crystal & system & method & remark & result \\
\hline
w-GaN:B with B at 4.17% of cation sites & (0001) film, -1% biaxial strain, one Ga$_{46}$B$_{2}$N$_{48}$ SQS & r²SCAN+rVV10 & not checked against measurements & lattice parameter a 3.119 Å; unit-cell edge c 5.159 Å \\
bare W(110) & reaction Ru(cymene)(chd) → RuC16H20* + H* + H* (in which further bonds part too; Ru(cymene)(chd) = (1,3-cyclohexadiene)(p-cymene)ruthenium), 1.13 nm² cell, gas at 10 Pa & transition-state theory on r²SCAN+rVV10 & this method missed its lab check on sticking probabilities; crowded by its periodic images; from a constrained structure, not a true saddle; the adsorbed molecule has a nearly broken bond; with estimated vibrations & Arrhenius E$_{a}$ of the reaction from the adsorbed state at 250 °C 0.87 eV; log10 of the prefactor of the reaction from the adsorbed state in s⁻¹ at 250 °C 13.7; log10(k/s⁻¹) from the adsorbed state at 250 °C 5.3 \\
clean a-InGaZnO$_{4}$ surface & etch step COF2(g) → COF (on 1 Ga and 1 O) + F (on 2 Zn) (COF2 breaking its C-F bond), 1.16 nm² surface cell & r²SCAN+rVV10 & one patch of a glass that a learned potential made; the saddle covers only a later part of the step & dipole change Δμ per cell along the outward surface normal (TS minus starting surface) -0.15 e Å \\
amorphous SiO$_{2}$ surface bearing 4.1 OH groups per nm² & reaction O-H* + HfCp(NMe2)3 → O-Hf(C5H5)(NMe2)2* + HNMe2 (HfCp(NMe2)3 = (cyclopentadienyl)tris(dimethylamido)hafnium) at a full inhibitor layer of methanesulfonic acid (bound by MeSO3H + OH* → CH3SO3* + H2O; 3.4 per nm²), less one molecule per cell,, 1.45 nm² supercell & rev-vdW-DF2//r²SCAN+rVV10 & not checked against measurements; a spectator ligand has slipped on or left its metal; one patch of a glass that a learned potential made; the slab has a lower form & reaction energy from the separated reactants to the adsorbed products -0.20 eV \\
gas-phase dissociative electron attachment e⁻ + InH(OtBu) → InH⁻ + OtBu & - & ωB97M-V//ωB97X-D3(BJ) & not checked against measurements & thermodynamic energy threshold E$_{thr}$ at 0 K 1.64 eV \\
amorphous HfO$_{2}$ surface bearing 6.7 OH groups per nm² & reaction O-H* + Hf(MeCp)2Me(OMe) → O-Hf(MeCp)2(OMe)* + CH4 (Hf(MeCp)2Me(OMe) = methoxo(methyl)bis(methylcyclopentadienyl)hafnium) at a full inhibitor layer of (dimethylamino)trimethylsilane (bound by SiMe3(NMe2) + H* → SiC3H9* + C2H7N; 2.5 per nm²), less one molecule per cell,, 1.19 nm² slab cell, gas phase at 10 Pa & transition-state theory on ωB97M-V//r²SCAN+rVV10 & not checked against measurements; a spectator ligand has slipped on or left its metal; an unconfirmed saddle; one patch of a glass that a learned potential made; the separated products may be too high; with estimated vibrations & log10 of the net turnover frequency in s⁻¹ at 150 °C, neglecting competing reactions -9.6; log10 of the net turnover frequency in s⁻¹ at 250 °C, neglecting competing reactions -8.4; log10 of the net turnover frequency in s⁻¹ at 350 °C, neglecting competing reactions -7.7 \\
parallel bilayer of H-MoTe2 midway between AbA BcB and AbA CaC stacking & ε$_{biaxial}$ = -1%, registry given bottom first, anions in caps & optB86b-vdW & not checked against measurements; sensitive to the choice of valence shells & relative energy with respect to AbA BcB stacking 20.87 meV per unit cell; d$_{int}$ (distance between the layers' facing atomic planes) 3.618 Å \\
reaction CoI(CO)(g) → Co(CO)(g) + I(g) & - & CCSD(T)//ωB97X-D3(BJ) & not checked against measurements & D_0 3.40 eV \\